First-principles data

1. AgCuHgSnTe$_4$ (No. 82), +3% [100] uniaxial strain, lateral dimensions fixed: DFT-r2SCAN average nearest-neighbor distance 2.689 Å, shortest Hg–neighbor distance in the first coordination shell 2.900 Å, maximum distance from Hg to its first-shell neighbors 2.901 Å
2. 2H-CuAlO$_2$, under biaxial strain of +0.5% in the (10$\bar{1}$0) plane: DFT-r2SCAN electron band mass 0.70 m_e
3. LiAg$_2$TaSe$_4$ (No. 82): GW (G0W0 from r2SCAN) theoretical smallest valence-to-conduction band gap at the same k-point 2.685 eV
4. ordered ZrMoSi$_{0.25}$Ge$_{0.75}$ (No. 6): DFT-HSE06 theoretical band gap 0.00 eV
5. AlCo2Cu4 (P1): DFT-r2SCAN E$_{form}$ -0.02 eV/atom
6. 15R-ZnS: DFT-PBEsol E$_{form}$ -0.83 eV/atom; vs measured: ZnS (sphalerite, F-43m): formation enthalpy -206 kJ/mol (298 K)
7. Mg2NaAlTe4 (I-42m): DD-r2SCANH theoretical smallest valence-to-conduction band gap at the same k-point 3.712 eV
8. L12 VPd$_3$, +4.5% strain applied along the [001] axis: PET-OMat-S (machine-learned potential) total energy per atom referenced to zero strain 13.88 meV/atom, σ$_{uniaxial}$ (tensile > 0) 6.671 GPa